When an O atom (bonded to 1 In and 3 Zn; to 2 In and 2 Zn without the defect; 2.50 Å from the defect) at an O vacancy holding two H (charge 0; as two H on metals; the missing O was bonded to 1 In and 2 Ga; nearest metals Ga at 2.0 Å, Ga at 2.0 Å, In at 2.4 Å, Zn at 2.9 Å and Zn at 3.0 Å) in amorphous InGaZnO4 is calculated with DFT (r2SCAN) (remark: such values missed their lab check; a learned potential made the glass), the quadrupole coupling C_Q of ¹⁷O is 2.65 MHz and the field-gradient asymmetry η is 0.39.